DFT results

[r2SCAN+rVV10] p(2×2)-O/Ir(111) (0.25 ML, fcc hollow), F atom (bonded to Ir of the surface; accepting an H bond from O) of reacted HF (split into F (on Ir) and H (on O)), θ = 0.98 nm⁻² (remark: other products may be lower): length of the F-Ir bond to the substrate = 2.00 angstrom, accepted H-bond length (H···acceptor, O donor) = 1.61 angstrom, vertical offset Δz from the highest non-H atom of the pre-adsorption surface = 0.7 angstrom